{"formula": "Sb4Se3", "sg": "#62", "case": "at 1 GPa", "xc": "mBJ", "calculated VBM–CBM gap [eV]": 1.2}
{"formula": "Ni3Co4Ge2", "sg": "#164", "xc": "r2SCAN", "remark": "doubtful", "G_VRH [GPa]": 60.97, "isotropic Young's modulus in the Voigt–Reuss–Hill (VRH) scheme [GPa]": 164.9, "C11 [GPa]": 329.7, "C12 [GPa]": 141.7, "C13 [GPa]": 93.66, "C33 [GPa]": 354.5}
{"formula": "TaNi2Ga", "sg": "#225", "xc": "r2SCAN", "lowest zone-centre optic mode frequency (negative when imaginary) [cm^-1]": 140.3}
{"formula": "Mg5Sc3", "sg": "I4/mmm", "xc": "PBEsol", "mean atomic volume [A^3/atom]": 22}
{"formula": "Cd4ZnS3Se2", "sg": "R3m", "xc": "r2SCAN", "remark": "without LO-TO splitting", "highest phonon wavenumber at q = 0 (without LO–TO splitting) [cm^-1]": 318}
{"formula": "PbSi3CGe3", "sg": "#25", "case": "+3.6% biaxial strain in the (100) plane", "xc": "PET-MAD-S 1.6 (machine-learned potential)", "mean atomic volume [A^3/atom]": 21}
{"formula": "LaScIr", "sg": "#129", "xc": "r2SCAN", "ΔH_f [eV per atom]": -0.8}
{"formula": "CsRbV2N4", "sg": "F-43m", "case": "+1% uniaxial strain along [110]", "xc": "PET-OMAD-S (machine-learned potential)", "remark": "without LO-TO splitting", "highest phonon wavenumber at q = 0 (without LO–TO splitting) [cm^-1]": 1053}
{"formula": "FeCo2AlC", "sg": "#123", "case": "-2% biaxial strain in the (100) plane", "xc": "r²SCAN+SOC", "DOS near E_F (about ±0.2 eV) [states/eV per atom]": 0.412, "largest single-site spin moment (m_max) [μ_B]": 2.053, "max. abs. orbital moment on a single atom [μ_B]": 0.053}
{"formula": "Ta2Al", "sg": "#194", "xc": "EAM (force field)", "mean atomic volume [A^3/atom]": 18}
{"formula": "Ba2In3Ge", "sg": "#166", "xc": "HSE06", "bulk modulus K [GPa]": 38}
{"formula": "Ti4WPd3", "sg": "#123", "xc": "PBEsol", "lowest zone-centre optic mode frequency (negative when imaginary) [cm^-1]": 63.78}